Simulation summary

With LDA, we obtain for trigonal BaSrCd₂Zn₂ intermetallic (space group P3̄m1) an average volume per atom of 26.7 Å^3/atom. Calculations on triclinic Ge₄RuP₄ (space group P1) (biaxially strained by +3% in the (001) plane) with r²SCAN yield a lowest zone-centre optic mode frequency (negative when imaginary) of 135.6 cm^-1. Calculations on tetragonal mercury zinc telluride HgZnTe₂ (space group P4̄m2) with HISS yield an average volume per atom of 31.4 Å^3/atom. With r2SCAN+D3(BJ)-ATM, we obtain for KSrRhH6 (space group F-43m) (+1% biaxial strain in the (110) plane) a calculated electronic band gap of 3.35 eV. With r2SCAN+rVV10, we obtain for monoclinic TaF₂Cl₂ (space group P2/c) (at 4.5 GPa) a lowest zone-centre optic mode frequency (negative when imaginary) of 76.12 cm^-1. Calculations on tetragonal AgGa₅S₄Se₄ (space group P4̄2m) with PBEsol yield an average volume per atom of 22.7 Å^3/atom. Calculations on rhombohedral InGa₄P₂As₃ (space group R3m) with PET-OMAD-S (machine-learned potential) (remark: without LO-TO splitting) yield a highest-frequency Γ mode without LO–TO splitting of 360 cm^-1. With PET-OMat-S (machine-learned potential), we obtain for trigonal niobium tungsten vanadium carbide Nb₂WVC₄ (space group P3m1) (remark: without LO-TO splitting) a highest-frequency Γ mode without LO–TO splitting of 710 cm^-1.